(0001)-oriented 4H-Ge surface, H-passivated thin film, t = 6.6 Å by DFT-PBEsol → computed VBM–CBM gap 0.7 eV